First-principles data

PBEsol gives N incorporated on the Ge sublattice in ordered Si0.5Ge0.5 in C2/m (biaxially strained by -1% in the (11-20) plane ({110} in cubic notation), 5.56% replaced by nitrogen) (remark: doubtful) a mean distance from the doped site to its 4 nearest neighbours of 2.121 Å.
PBE predicts that InScS3 (10-10) in P63/mmc (7.2 Å slab) has a mean distance to the nearest neighbour of 2.485 Å, a distance between the film's outermost nuclei of 5.773 Å and a shortest distance between two atoms of 2.381 Å.
PBE gives the (11-20) surface of BeSnAs2 in R3m (6.0 Å film) a work function of 5.21 eV.
PBE predicts that a neutral Cu antisite on the Al site (15-fold site) in ordered CuIn0.5Al1.5 in Fmm2 (36-atom supercell, elemental reference states) (remark: doubtful) has a defect formation energy of 0.33 eV.
PBEsol gives SrZn2AsSb in P3m1 a lattice constant a of 4.337 Å, a lattice constant c of 7.416 Å, a density of 5.706 g/cm³, a mean distance to the nearest neighbour of 2.705 Å and a mean distance from As to its 4 nearest neighbours of 2.591 Å.
LDA gives potassium tetrafluorogallate in I-4m2 (remark: doubtful: it includes the strain energy of another functional's geometry) an energy of formation of -2.78 eV per atom.
HSE06 predicts that Si incorporated on the Al sublattice in ordered Al0.5Ga0.5As in I-4m2 (substituted fraction x = 1/8) has a computed widest gap near the Fermi level of 1.175 eV and a computed gap between filled and empty levels of 0.000 eV.
MACE-MPA-0 (machine-learned potential) gives Mg3ZnO4 in Pmmm a volume of 9.8 Å³ per atom.